First-principles data

Within rev-vdW-DF2, an ordered monolayer of the thiol C11H24S (R-SH → RS* + H*, R = undecyl, H* on a surface anion) on bare wurtzite ZnO(10-10) (4.47 molecules per nm², 3 per cell) (remark: this kind of calculation missed its lab check; such changes were mostly too negative) is found to have a change in work function on coating (the step in the vacuum level, with no band bending) of -0.83 eV.

Within r²SCAN+rVV10 on rev-vdW-DF2 geometries, an ordered monolayer of C6H6O (R-OH → RO* + H*, R = phenyl, H* on a surface anion) on bare tetragonal SrTiO3(001), SrO-ended (2.2 molecules per nm², 2 per cell) (remark: this kind of calculation missed its lab check; such changes were mostly too negative) is found to have a change in work function on coating (the step in the vacuum level, with no band bending) of 1.83 eV.

An ordered monolayer of the carboxylic acid C12H22O2 (R-COOH → RCOO* + H*, R = undec-10-enyl, H* on a surface anion) on unmodified HfO2(001) in the monoclinic phase (3.79 molecules per nm², 1 per cell) was studied in r²SCAN+rVV10 on rev-vdW-DF2 geometries (remark: this kind of calculation missed its lab check; such changes were mostly too negative; the surface may rebuild to a lower form; includes a rearrangement of the surface), where its change in work function on coating (the step in the vacuum level, with no band bending) equals -1.63 eV.

An ordered monolayer of the thiol C6H6S (R-SH → RS* + H*, R = phenyl, H* on a surface anion) on unfunctionalized MgO(100) (4.55 molecules per nm², 2 per cell) was studied in r²SCAN+rVV10 on rev-vdW-DF2 geometries (remark: this kind of calculation missed its lab check; such changes were mostly too negative; protons moved, so the layer isn't quite the equation's product), where its change in work function on coating (the step in the vacuum level, with no band bending) equals 0.50 eV.

An ordered monolayer of the phosphonic acid C12H24F3O3P (R-PO(OH)2 → RPO3H* + ½ H2, R = 12,12,12-trifluorododecyl) on bare Ni(111) surface (3.21 molecules per nm², 1 per cell) was studied in r²SCAN+rVV10 on rev-vdW-DF2 geometries (remark: this kind of calculation missed its lab check; such changes were mostly too negative), where its change in work function on coating equals -0.70 eV.

An ordered monolayer of the carboxylic acid C7HF5O2 (R-COOH → RCOO* + ½ H2, R = pentafluorophenyl) on bare Cu(100) (3.16 molecules per nm², 2 per cell) was studied in BEEF-vdW on rev-vdW-DF2 geometries (remark: this kind of calculation missed its lab check; such changes were mostly too negative), where its change in work function on coating equals 0.29 eV.

Within optB88-vdW on rev-vdW-DF2 geometries, an ordered monolayer of the carboxylic acid C13H10O2 (R-COOH → RCOO* + H*, R = biphenyl-4-yl, H* on a surface anion) on bare rutile SnO2(110) (4.66 molecules per nm², 2 per cell) (remark: this kind of calculation missed its lab check; sensitive to the slab's thickness; such changes were mostly too negative; not every molecule is bonded to the surface; protons moved, so the layer isn't quite the equation's product) is found to have a change in work function on coating (the step in the vacuum level, with no band bending) of -2.84 eV.

Within rev-vdW-DF2, an ordered monolayer of the sulfonic acid C10H5F17O3S (R-SO3H → RSO3* + ½ H2, R = 1H,1H,2H,2H-perfluorodecyl) on unfunctionalized TiN(100) (2.8 molecules per nm², 1 per cell) (remark: this kind of calculation missed its lab check; such changes were mostly too negative) is found to have a change in work function on coating of 1.47 eV.

Within BEEF-vdW on rev-vdW-DF2 geometries, an ordered monolayer of the alkyne C14H26 (Si-H* + R-C≡CH → Si-CH=CHR*, R = dodecyl) on H-terminated Si(110) (one H per surface Si atom) (3.19 molecules per nm², 2 per cell) (remark: this kind of calculation missed its lab check; such changes were mostly too negative) is found to have a change in work function on coating (the step in the vacuum level, with no band bending) of -0.75 eV.

Within optB88-vdW on rev-vdW-DF2 geometries, an ordered monolayer of the phosphonic acid C11H25O4P (R-PO(OH)2 → RPO3H* + ½ H2, R = 11-hydroxyundecyl) on bare Pt(111) surface (4.28 molecules per nm², 2 per cell) (remark: this kind of calculation missed its lab check; such changes were mostly too negative; noisy by about 0.05 eV) is found to have a change in work function on coating of -0.75 eV.

Within optB88-vdW on rev-vdW-DF2 geometries, an ordered monolayer of the amine C4H11N (R-NH2 → RNH2*, R = butyl) on bare CoSi2(111), ending in a Si-Co-Si trilayer (4.1 molecules per nm², 2 per cell) (remark: this kind of calculation missed its lab check; such changes were mostly too negative; noisy by about 0.05 eV; not every molecule is bonded to the surface) is found to have a change in work function on coating of -2.36 eV.

Within BEEF-vdW on rev-vdW-DF2 geometries, an ordered monolayer of the alkyne C20H38 (R-C≡CH → RCC* + ½ H2, R = octadecyl) on bare Co(0001) (3.81 molecules per nm², 1 per cell) (remark: this kind of calculation missed its lab check; such changes were mostly too negative) is found to have a change in work function on coating of -1.06 eV.

An ordered monolayer of the sulfonic acid C8H18O3S (R-SO3H → RSO3* + ½ H2, R = octyl) on unfunctionalized NiAl(110) (3.46 molecules per nm², 2 per cell) was studied in r²SCAN+rVV10 on rev-vdW-DF2 geometries (remark: this kind of calculation missed its lab check; such changes were mostly too negative), where its change in work function on coating equals -0.83 eV.

An ordered monolayer of the phosphonic acid C12H11O3P (R-PO(OH)2 → RPO3H* + ½ H2, R = biphenyl-4-yl) on bare Au(111) surface (4.58 molecules per nm², 2 per cell) was studied in optB88-vdW on rev-vdW-DF2 geometries (remark: this kind of calculation missed its lab check; such changes were mostly too negative; noisy by about 0.05 eV; without the herringbone reconstruction), where its change in work function on coating equals -1.41 eV.

An ordered monolayer of the sulfonic acid C10H5F17O3S (R-SO3H → RSO3* + H*, R = 1H,1H,2H,2H-perfluorodecyl, H* on a surface anion) on unfunctionalized GaN(10-10) (2.43 molecules per nm², 2 per cell) was studied in r²SCAN+rVV10 on rev-vdW-DF2 geometries (remark: this kind of calculation missed its lab check; such changes were mostly too negative), where its change in work function on coating (the step in the vacuum level, with no band bending) equals -0.03 eV.

Within optB88-vdW on rev-vdW-DF2 geometries, an ordered monolayer of the thiol C4H10S (R-SH → RS* + H*, R = butyl, H* on a surface anion) on hexagonal La2O3, clean (0001) surface (3.74 molecules per nm², 2 per cell) (remark: this kind of calculation missed its lab check; such changes were mostly too negative; includes a rearrangement of the surface) is found to have a change in work function on coating (the step in the vacuum level, with no band bending) of -0.42 eV.

An ordered monolayer of the phosphonic acid C18H39O3P (R-PO(OH)2 → RPO3H* + ½ H2, R = octadecyl) on bare Pd(111) surface (4.36 molecules per nm², 2 per cell) was studied in optB88-vdW on rev-vdW-DF2 geometries (remark: this kind of calculation missed its lab check; r2SCAN+rVV10's magnetism here may be an artefact; such changes were mostly too negative; noisy by about 0.05 eV; without spin, though the layer may be magnetic), where its change in work function on coating equals -1.51 eV.

An ordered monolayer of the amine C6H7N (R-NH2 → RNH2*, R = phenyl) on pristine Ta-terminated θ-TaN (0001) surface (4.48 molecules per nm², 2 per cell) was studied in optB88-vdW on rev-vdW-DF2 geometries (remark: this kind of calculation missed its lab check; such changes were mostly too negative; noisy by about 0.05 eV; a ring has leant over, and binds through its carbons), where its change in work function on coating equals -2.30 eV.

An ordered monolayer of the phosphonic acid C4H11O3P (R-PO(OH)2 → RPO3H* + H*, R = butyl, H* on a surface anion) on bare RuO2(110) (3.4 molecules per nm², 2 per cell) was studied in optB88-vdW on rev-vdW-DF2 geometries (remark: this kind of calculation missed its lab check; r2SCAN+rVV10's magnetism here may be an artefact; such changes were mostly too negative; noisy by about 0.05 eV; a proton has passed between the heads, so the equation gives their average form; without spin, though the layer may be magnetic), where its change in work function on coating equals -0.61 eV.

An ordered monolayer of the phosphonic acid C18H39O3P (R-PO(OH)2 → RPO3* + H2, R = octadecyl) on bare Ta(110) (4.35 molecules per nm², 1 per cell) was studied in r²SCAN+rVV10 on rev-vdW-DF2 geometries (remark: this kind of calculation missed its lab check; such changes were mostly too negative), where its change in work function on coating equals -2.34 eV.

Within r²SCAN+rVV10 on rev-vdW-DF2 geometries, an ordered monolayer of the phosphonic acid C11H23O3P (R-PO(OH)2 → RPO3H* + ½ H2, R = undec-10-enyl) on bare W(110) surface (3.54 molecules per nm², 1 per cell) (remark: this kind of calculation missed its lab check; such changes were mostly too negative) is found to have a change in work function on coating of -2.12 eV.

Within optB88-vdW on rev-vdW-DF2 geometries, an ordered monolayer of the silanetriol C7H10O3Si (O-H* + R-Si(OH)3 → O-Si(OH)2R* + H2O, R = benzyl) on SiO2(0001) (α-quartz, 9.7 geminal SiOH/nm²) (4.87 molecules per nm², 2 per cell) (remark: this kind of calculation missed its lab check; such changes were mostly too negative; the silanes aren't cross-linked; includes a rearrangement of the surface) is found to have a change in work function on coating (the step in the vacuum level, with no band bending) of -0.39 eV.

Within rev-vdW-DF2, an ordered monolayer of the sulfonic acid C6H6O3S (R-SO3H → RSO3* + H*, R = phenyl, H* on a surface anion) on bare AlN(10-10) (3.24 molecules per nm², 1 per cell) (remark: this kind of calculation missed its lab check; such changes were mostly too negative) is found to have a change in work function on coating (the step in the vacuum level, with no band bending) of -1.56 eV.

Within r²SCAN+rVV10 on rev-vdW-DF2 geometries, an ordered monolayer of the amine C4H11N (R-NH2 → RNH2*, R = butyl) on unfunctionalized TiC(100) (4.29 molecules per nm², 2 per cell) (remark: this kind of calculation missed its lab check; such changes were mostly too negative) is found to have a change in work function on coating of -2.27 eV.